Simulation summary

| formula | case | method | remark | result |
|---|---|---|---|---|
| thermal ALD of Al3Sc on Al/Sc-terminated Al3Sc(111) from ScI3, then AlH3(N(CH3)3) | doses: 10 Pa for 2 s then 100 Pa for 10 s, with 5 s purges | a mean-field microkinetic model on RPBE//rev-vdW-DF2 (worse than guessing on published processes) | this model missed its lab check; some by-products' volatility is assumed; saturation is unsure, as dense layers rebuild the surface; the cycles deposit an excess of the co-reactant's metal; the co-reactant alone keeps depositing its own metal | net Al growth per cycle (100 °C) 19000 atoms/nm²; net Sc growth per cycle (100 °C) 0.00 atoms/nm²; net Al growth per cycle (200 °C) 1.2e+06 atoms/nm²; net Sc growth per cycle (200 °C) 0.11 atoms/nm² |
| thermal atomic layer deposition of Al₃Ta on the aluminum-terminated (110) surface of Al₃Ta from Ta(N(CH₃)₂)5, Al(CH₃)₂Cl and H₂ pulsed in that order | doses: 10 Pa for 2 s then 100 Pa for 10 s then 100 Pa for 10 s, with 5 s purges | a mean-field microkinetic model on r2SCAN+rVV10//rev-vdW-DF2 (worse than guessing on published processes) | this model missed its lab check; the model has no sink for the precursor's carbon, so any that stays limits growth; saturation is unsure, as dense layers rebuild the surface; no growth of Al3Ta, with solid AlN favoured; that may be false, as this functional puts deposition too far uphill; not yet steady | net Al growth per cycle (200 °C) 0.00 atoms/nm²; net Ta growth per cycle (200 °C) 0.00 atoms/nm² |
| Al₃Ti-on-Al₃Ti(110) thermal ALD (Al-terminated starting surface, TiBr₄ pulse then Al(CH₃)₃ pulse) | doses: 10 Pa for 2 s then 100 Pa for 10 s, with 5 s purges | a mean-field microkinetic model on r2SCAN+rVV10//rev-vdW-DF2 (worse than guessing on published processes) | this model missed its lab check; saturation is unsure, as dense layers rebuild the surface; no growth of Al3Ti, with solid TiC favoured; that may be false, as this functional puts deposition too far uphill; not yet steady; the outcome rests on a by-product's vapour pressure, which is very unsure | net Al growth per cycle (200 °C) 0.0051 atoms/nm²; net Ti growth per cycle (200 °C) 0.00 atoms/nm² |
| thermal ALD of CoAl on Al/Co-terminated CoAl(110) from Co(iPr-dad)2, then Al(CH3)3, then H2 | doses: 10 Pa for 2 s then 100 Pa for 10 s then 100 Pa for 10 s, with 5 s purges, iPr-dad: 1,4-diisopropyl-1,4-diazabutadiene | a mean-field microkinetic model on optB88-vdW//rev-vdW-DF2 (worse than guessing on published processes) | this model missed its lab check; the model has no sink for the precursor's carbon, so any that stays limits growth; no growth of CoAl, with solid AlN favoured; that may be false, as this functional puts deposition too far uphill; not yet steady | net Al growth per cycle (200 °C) 0.13 atoms/nm²; net Co growth per cycle (200 °C) 0.043 atoms/nm² |
| thermal ALD of RuAl on Al-terminated RuAl(100) from Ru(tmm)(CO)3, then Al(N(CH3)2)3, then H2 | doses: 10 Pa for 2 s then 100 Pa for 10 s then 100 Pa for 10 s, with 5 s purges, tmm: trimethylenemethane | a mean-field microkinetic model on rev-vdW-DF2 (worse than guessing on published processes) | this model missed its lab check; growth from the precursor alone may be false; the model has no sink for the precursor's carbon, so any that stays limits growth; unlimited, CVD-like growth from an endless supply of gas, off the film's composition, with solid C favoured; the co-reactant alone keeps depositing its own metal | net Al growth per cycle (400 °C) 2400 atoms/nm²; net Ru growth per cycle (400 °C) 0.58 atoms/nm² |
| thermal ALD of NiAl on Al/Ni-terminated NiAl(110) using Ni(PF₃)₄, AlCl₃ and H₂ in sequence | doses: 10 Pa for 2 s then 100 Pa for 10 s then 100 Pa for 10 s, with 5 s purges | a mean-field microkinetic model on RPBE//rev-vdW-DF2 (worse than guessing on published processes) | this model missed its lab check; no growth of NiAl; that may be false, as this functional puts deposition too far uphill; not yet steady | net Al growth per cycle (400 °C) -0.0086 atoms/nm²; net Ni growth per cycle (400 °C) -0.0075 atoms/nm² |
| thermal ALD of TiAl on Al-terminated γ-TiAl(110) from Ti(CH3CH(CH3)O)4, then Al(CH3)2Cl, then H2 | doses: 10 Pa for 2 s then 100 Pa for 10 s then 100 Pa for 10 s, with 5 s purges | a mean-field microkinetic model on r2SCAN+rVV10//rev-vdW-DF2 (worse than guessing on published processes) | this model missed its lab check; the model has no sink for the precursor's carbon, so any that stays limits growth; some by-products' volatility is assumed; saturation is unsure, as dense layers rebuild the surface; the slab's lower magnetic state isn't used; no growth of TiAl, with solid TiC favoured; that may be false, as this functional puts deposition too far uphill; not yet steady | net Al growth per cycle (200 °C) 0.013 atoms/nm²; net Ti growth per cycle (200 °C) 0.00 atoms/nm² |
| thermal ALD of IrAl on Al/Ir-terminated IrAl(110) using IrH(PF₃)₄, Al(CH₃)₂Cl and H₂ in sequence | doses: 10 Pa for 2 s then 100 Pa for 10 s then 100 Pa for 10 s, with 5 s purges | a mean-field microkinetic model on rev-vdW-DF2 (worse than guessing on published processes) | this model missed its lab check; growth from the precursor alone may be false; no growth of IrAl; that may be false, as this functional puts deposition too far uphill; not yet steady | net Al growth per cycle (300 °C) 0.049 atoms/nm²; net Ir growth per cycle (300 °C) 0.00 atoms/nm²; net Al growth per cycle (400 °C) 0.14 atoms/nm²; net Ir growth per cycle (400 °C) 0.00 atoms/nm² |
| thermal ALD of RhAl on Al/Rh-terminated RhAl(110) from RhCp(CO)2, then Al(CH3CH(CH2)CH3)3 | doses: 10 Pa for 2 s then 100 Pa for 10 s, with 5 s purges | a mean-field microkinetic model on rev-vdW-DF2 (worse than guessing on published processes) | this model missed its lab check; the model has no sink for the precursor's carbon, so any that stays limits growth; no growth of RhAl, with solid C favoured; that may be false, as this functional puts deposition too far uphill; the co-reactant alone keeps depositing its own metal | net Al growth per cycle (200 °C) 0.00 atoms/nm²; net Rh growth per cycle (200 °C) 0.00 atoms/nm²; net Al growth per cycle (300 °C) 0.00 atoms/nm²; net Rh growth per cycle (300 °C) 0.00 atoms/nm²; net Al growth per cycle (400 °C) 0.00 atoms/nm²; net Rh growth per cycle (400 °C) 0.00 atoms/nm² |
| thermal ALD of CuAl2 on Al-terminated θ-CuAl2(001) from Cu(P(CH3)3)Cp, then Al(CH3)3 | doses: 10 Pa for 2 s then 100 Pa for 10 s, with 5 s purges | a mean-field microkinetic model on r2SCAN+rVV10//rev-vdW-DF2 (worse than guessing on published processes) | this model missed its lab check; the precursor already loosens a ligand as it lands; the model has no sink for the precursor's carbon, so any that stays limits growth; saturation is unsure, as dense layers rebuild the surface; no growth of CuAl2, with solid C favoured; that may be false, as this functional puts deposition too far uphill; the co-reactant alone keeps depositing its own metal; not yet steady | net Al growth per cycle (300 °C) 0.76 atoms/nm²; net Cu growth per cycle (300 °C) 0.015 atoms/nm² |